DFT results

r2SCAN+rVV10 with HSE06 band edges predicts that a Fe-for-Zn substitution (Fe(Zn)) in orthorhombic CsTbZnSe3 (Cmcm, #63) has an unpaired electron count at charge +1 of 5, an unpaired electron count at charge 0 of 4 and an unpaired electron count at charge -1 of 3.
r2SCAN+rVV10 gives the (10-14) surface of Bi2Te3-type In2Te3 (R-3m, #166) (top layer Te, then In, Te, Te and In) a surface formation energy of 0.54 J/m².
r2SCAN+rVV10 gives monoclinic RbAcSnS3 (P21/m, #11) a calculated Eg^dir (with SOC) of 1.44 eV.
r2SCAN+rVV10 predicts that a random mixed crystal of Pb0.745Ca0.255S (Fm-3m, #225) has an average Pb–S nearest-neighbor distance of 2.97 Å and an average Ca–S nearest-neighbor distance of 2.87 Å.
HSE06 gives the (010) surface of AgGaS2 (Pna21) (ending in S over AgGa, from the bulk band edges) an electron affinity (EA) of 4.24 eV.
r2SCAN gives a random mixed crystal of Cu3VAsO8 (P-1, #2) an E_f of -1.39 eV atom⁻¹.
r2SCAN+rVV10 predicts that a random mixed crystal of Sb0.75Bi0.25Te (P-3m1, #164) has an E_f of -0.14 eV atom⁻¹.
r2SCAN with HSE06 band edges gives interstitial H (H(i)) in monoclinic Ag4HgGe2S7 (Cc, #9) (at the defect's most favorable μ limit) (remark: further charges may be stable) a defect formation energy at mid-gap of 0.95 eV.
r2SCAN gives the (111) surface of cubic HfSb (P213, #198) (top layer Hf, then 3 Sb) a work function φ of 3.93 eV.
r2SCAN with HSE06 band edges predicts that antisite Sr on the Hf sublattice (Sr(Hf)) in monoclinic Sr2Hf3O8 (C2/m, #12) (4h site at (0, 0.26, 0.5)) has a zero-phonon transition energy for electron capture by the q = -1 defect of 4.23 eV, a relaxation energy E_rel (electron capture, initial charge -1) of 1.28 eV, a mean phonon energy ħω for electron capture at q = -1 of 46 meV, a lower bound on the Huang–Rhys factor S for electron capture in charge state -1 of 27.7, a classical electron capture barrier for charge state -1 of 1.70 eV and a luminescence band maximum for radiative capture of an electron by the defect with charge -1 of 2.95 eV.
PBE0 predicts that a F-for-O substitution adjacent to a C-for-O substitution (F(O)–C(O)) in monoclinic HfO2 (remark: C_O–F_O(+5) may not be converged) has a binding energy of the complex (C(O)^{+4} + F(O)^{+1} ⇌ (C(O)–F(O))^{+5}, positive means attraction) of -0.98 eV.
r2SCAN predicts that the (001) surface of tetragonal BaSrNb4O12 (P4/mmm, #123) (top layer half a plane of BaO2, then Nb2O4, from the bulk band edges) has a valence band maximum below the vacuum level of 5.50 eV.
r2SCAN with HSE06 band edges gives Cl on O's site in ScVO2(SeO3)2 (P21/c) (site 4e at 0.42 0.06 0.13) an unpaired electron count at charge +1 of 0.00 and an unpaired electron count at charge 0 of 1.
r2SCAN predicts that the (001) surface of tetragonal CuIn2PS2 (I-4m2, #119) (top layer half a plane of Cu, then S) has an out-of-plane displacement of outer copper atoms (positive away from the slab centre) of -1.04 Å.
HSE06 gives the (102) surface of monoclinic SrPO3F (P21/c, #14) (top layer F (out of SrPO2F), then SrPO2 (out of SrPO2F) and O, from the bulk band edges) a valence band maximum below the vacuum level of 8.11 eV.
r2SCAN+rVV10 with HSE06 band edges gives K vacancy in KCu2NbSe4 (Ama2) (in the growth that favours it most) a defect formation energy at mid-gap of 0.26 eV.